Calculated properties

1. CaAuGa in Pnma, #62, crystal structure from r2SCAN, cell edges b, a, c in order of increasing length: r2SCAN meta-GGA resistivity–mean free path product for transport along a, constant-λ approximation 28.8 ×10⁻¹⁶ Ω m², ρ₀λ product along b (constant mean free path approximation) 16.3 ×10⁻¹⁶ Ω m², product of bulk resistivity and electron mean free path for current along c, with constant mean free path 15.6 ×10⁻¹⁶ Ω m², ρλ (constant λ, from direction-averaged σ) 18.7 ×10⁻¹⁶ Ω m²
2. dissociative (e,2e) reaction of gas-phase SiF(OSiH3) leading to neutral Si(OSiH3) and the F⁺ ion: B2GP-PLYP-D3(BJ)//ωB97X-D3(BJ) (remark: not checked against measurements) minimum energy thermochemically required for the reaction at 0 K 23.86 eV
3. LaOs4Sb12 in Im-3, #204, after r2SCAN structural relaxation: r²SCAN + spin-orbit coupling + Boltzmann transport with a constant relaxation time (remark: the same calculation in r2SCAN missed its lab check on Hall coefficients for a constant mean free path) ordinary Hall coefficient for ωcτ ≪ 1 at 295 K (RH < 0 for electrons) 41.8 ×10⁻¹⁰ m³/C
4. reactant complex of the gas-phase protolysis Co(acac)2 + N2H4 → Co(NH2NH)(acac) + Hacac, quartet; Hacac: acetylacetone (enol), acac: acetylacetonate: PBE0-D3(BJ)//ωB97X-D3(BJ) (remark: not checked against measurements) relative enthalpy at 298 K (vs. separated reactants) -42.5 kJ/mol
5. gas-phase dissociative ionization e⁻ + MnCpF → MnF + Cp⁺ + 2 e⁻: PBE0-D3(BJ)//ωB97X-D3(BJ) (remark: not checked against measurements) minimum energy thermochemically required for the reaction at 0 K 11.42 eV
6. reaction Cu(dmap)2* → Cu(CH3N(CH3)CH2CH(CH2)O)(dmap)* + H* on Al-terminated θ-CuAl2(001) precovered with 15.9 Al per nm², 1.83 nm² cell, dmap: 1-dimethylamino-2-propoxide: harmonic transition-state theory on r²SCAN+rVV10//rev-vdW-DF2 (remark: the same calculation in rev-vdW-DF2 missed its lab check on clean surfaces' barriers; the surface itself rearranges; only an estimate, as no saddle converged; may be too fast, as any rise to the separated fragments isn't counted) log10 of the reaction probability per incident gas molecule at 300 °C 0.0
7. one Sn-for-Al substitution 5.4 Å deep in Al3Ti(110) with Al termination: rev-vdW-DF2 signed vertical distance of Sn above the clean slab's top atoms -5.31 Å, off-center displacement of Sn 0.05 Å, distance from the tin atom to its nearest aluminum neighbor 2.77 Å, distance from the tin atom to its nearest titanium neighbor 2.87 Å, Bader charge on Sn -1.33 e, maximum relaxation distance of any host atom 0.13 Å
8. process H2O2 + GeH(GeH3)(SiH3)2 → H2O + GeH(SiH3)2(OGeH3) in the aqueous phase, undissociated species, c = 1 mol/L, pure H2O as implicit solvent only: ωB97M-V/C-PCM//B3LYP-D4 (remark: checked against only a few measurements) change in Gibbs energy on reaction at 25 °C -324.7 kJ/mol
9. the reaction Rh(C2H4)2(Cp)* + H* → Rh(C2H4)2* + CpH* on Al/Rh-terminated RhAl(110): RPBE//rev-vdW-DF2 (remark: this method puts whole depositions too far uphill) ΔE of reaction with adsorbates at infinite separation -0.85 eV
10. amorphous Ta2O5, reaction Ta-O + NH3 → Ta-NH2 + H-O of one molecule with one Ta-O bond, at one 2.04 Å bond picked for a low transition state, with the attacked Ta bonded to 6 O, and the leaving O to 2 Ta at an angle of 110° to the bond: PBE0-D3(BJ) on r²SCAN+rVV10 geometries (remark: the same calculation in r2SCAN+rVV10 missed its lab check on reaction energies; a learned potential made the glass; other bonds change too; the search is unsure in glasses with a metal; the attacked bond doesn't fully break) product-state energy with the free molecule plus empty glass as the zero of energy (negative = more stable) -0.05 eV
11. clean (110) surface of molybdenum, reaction Ti(NMe2)4 → Ti(NMe2)3* + NMe2* (Ti(NMe2)4 = tetrakis(dimethylamido)titanium), 1.12 nm² of surface per supercell: rev-vdW-DF2//r²SCAN+rVV10 (remark: r2SCAN+rVV10 missed its lab check on barriers) surface reaction barrier starting from the adsorbed state 0.47 eV, energy of the transition state with respect to the separated reactants -2.63 eV
12. polar o-HfO2 co-doped on the cation sublattice with Sc (12.5%) and Ta (12.5%), fully relaxed, one Hf24Sc4Ta4O64 SQS, uniform switching through the tetragonal P4_2/nmc structure: r²SCAN+rVV10 (remark: the tetragonal structure is distorted) V‡ per cation site 32.97 Å^3, calculated bandgap energy (at the transition state) 4.30 eV